hexagonal wurtzite Al$_{0.67}$Sc$_{0.33}$N with a cation-site Ti fraction of 2.08% and an anion-site C fraction of 2.08% (single-domain, fully relaxed Al$_{31}$Sc$_{16}$TiCN$_{47}$ supercell, one special quasi-random structure) was studied in DFT-PBEsol (remark: the same calculation in r2SCAN+rVV10 missed its lab check), where its d33 equals 33.5 pm/V, its d31 equals -11.8 pm/V, its d15 equals -2.3 pm/V and its thin-film piezoelectric coefficient d33,f along c, substrate-clamped equals 15.84 pm/V.
Lu,Ta-codoped polar orthorhombic Hf$_{0.5}$Zr$_{0.5}$O$_{2}$ (Pca2₁) with 3.12% Lu and 3.12% Ta on the cation sites (mechanically free, single Hf$_{15}$Zr$_{15}$LuTaO$_{64}$ SQS, monodomain, long axis as 1, polarization as 3, sign of P taken from the fluorite reference) was studied in DFT-HSE06 (remark: not checked against measurements), where its d33 equals -1.7 pm/V, its d31 equals -4.6 pm/V, its d32 equals -1.8 pm/V, its d15 equals -3.9 pm/V, its d24 equals 6.3 pm/V and its thin-film piezoelectric coefficient d33,f along c, substrate-clamped equals -3.40 pm/V.
polar orthorhombic (Pca21) Hf0.5Zr0.5O2 with Al on 6.25% of the cation sites, compensating vacancies on 1.56% of the O sites and uncompensated vacancies on 1.56% of the O sites (stress-free, one quasi-random Hf15Zr15Al2O62 cell, single domain, axis 1 the long one and 3 along the polarization as counted from fluorite) was studied in DFT-HSE06 (remark: not checked against measurements), where its d33 equals -1.6 pm/V, its d31 equals -5.1 pm/V, its d32 equals -1.4 pm/V, its d15 equals -7.1 pm/V, its d24 equals 10.3 pm/V and its thin-film piezoelectric coefficient d33,f along c, substrate-clamped equals -3.21 pm/V.
Within DFT-HSE06, w-Ga$_{0.75}$Sc$_{0.25}$N:Gd with Gd at 4.17% of cation sites (single-domain, fully relaxed Ga$_{34}$Sc$_{12}$Gd$_{2}$N$_{48}$ supercell, one special quasi-random structure) (remark: the same calculation in r2SCAN+rVV10 missed its lab check) is found to have a d33 of 10.1 pm/V, a d31 of -4.0 pm/V, a d15 of -3.3 pm/V and a thin-film piezoelectric coefficient d33,f along c, substrate-clamped of 6.38 pm/V.
Within DFT (LDA), polar orthorhombic (space group No. 29) Hf$_{0.5}$Zr$_{0.5}$O$_{2}$ co-substituted with Al (6.25% of cation sites) and Y (6.25% of cation sites) plus compensating O-site vacancies (3.12% of O sites) (mechanically free, single Hf$_{14}$Zr$_{14}$Al$_{2}$Y$_{2}$O$_{62}$ SQS, monodomain, long axis as 1, polarization as 3, sign of P taken from the fluorite reference) (remark: not checked against measurements; uncertain, as one strain is very soft) is found to have a d33 of -8.8 pm/V, a d31 of 0.9 pm/V, a d32 of -0.7 pm/V, a d15 of -24.1 pm/V and a d24 of 69.4 pm/V.
Within DFT-HSE06, polar orthorhombic (Pca21) HfO$_{2}$ with Yb on 18.8% of the cation sites and compensating vacancies on 4.69% of the O sites (mechanically free, single Hf$_{26}$Yb$_{6}$O$_{61}$ SQS, monodomain, long axis as 1, polarization as 3, sign of P taken from the fluorite reference) (remark: not checked against measurements; the polar phase is strongly distorted; a more distorted form of the stress-free polar phase is lower) is found to have a d33 of 0.5 pm/V, a d31 of 2.2 pm/V, a d32 of -1.2 pm/V, a d15 of 5.7 pm/V, a d24 of 11.4 pm/V and a thin-film piezoelectric coefficient d33,f along c, substrate-clamped of 0.63 pm/V.
wurtzite AlN with In on 8.33% of the cation sites and Y on 8.33% of the cation sites (stress-free, one quasi-random Al40In4Y4N48 cell, single domain) was studied in DFT-r2SCAN (remark: the same calculation in r2SCAN+rVV10 missed its lab check), where its d33 equals 6.5 pm/V, its d31 equals -2.8 pm/V, its d15 equals -3.6 pm/V and its thin-film piezoelectric coefficient d33,f along c, substrate-clamped equals 4.63 pm/V.
Within DFT-r2SCAN, wurtzite GaN with Zn on 8.33% of the cation sites and Zr on 8.33% of the cation sites (stress-free, one quasi-random Ga40Zn4Zr4N48 cell, single domain) (remark: the same calculation in r2SCAN+rVV10 missed its lab check) is found to have a d33 of 4.7 pm/V, a d31 of -2.1 pm/V, a d15 of -3.2 pm/V and a thin-film piezoelectric coefficient d33,f along c, substrate-clamped of 3.40 pm/V.
Within r2SCAN+rVV10, w-GaN:Dy with Dy at 25% of cation sites (single-domain, fully relaxed Ga$_{36}$Dy$_{12}$N$_{48}$ supercell, one special quasi-random structure) (remark: this method missed its lab check) is found to have a d33 of 10.2 pm/V, a d31 of -4.6 pm/V, a d15 of -4.9 pm/V and a thin-film piezoelectric coefficient d33,f along c, substrate-clamped of 5.98 pm/V.
Within DFT-PBEsol, wurtzite GaN with Gd on 50% of the cation sites (stress-free, one quasi-random Ga24Gd24N48 cell, single domain) (remark: the same calculation in r2SCAN+rVV10 missed its lab check; uncertain, as one strain is very soft) is found to have a d33 of 34.3 pm/V, a d31 of -15.2 pm/V and a d15 of -3.5 pm/V.
w-Al$_{0.75}$Sc$_{0.25}$N:Y with Y at 16.7% of cation sites (single-domain, fully relaxed Al$_{28}$Sc$_{12}$Y$_{8}$N$_{48}$ supercell, one special quasi-random structure) was studied in r2SCAN+rVV10 (remark: this method missed its lab check), where its d33 equals 26.7 pm/V, its d31 equals -10.3 pm/V, its d15 equals -3.5 pm/V and its thin-film piezoelectric coefficient d33,f along c, substrate-clamped equals 13.05 pm/V.
Within DFT (LDA), polar orthorhombic (Pca21) ZrO$_{2}$ with Gd on 6.25% of the cation sites and compensating vacancies on 1.56% of the O sites (mechanically free, single Zr$_{30}$Gd$_{2}$O$_{63}$ SQS, monodomain, long axis as 1, polarization as 3, sign of P taken from the fluorite reference) (remark: not checked against measurements) is found to have a d33 of -3.1 pm/V, a d31 of 4.4 pm/V, a d32 of -4.8 pm/V, a d15 of 1.2 pm/V, a d24 of 13.2 pm/V and a thin-film piezoelectric coefficient d33,f along c, substrate-clamped of -3.32 pm/V.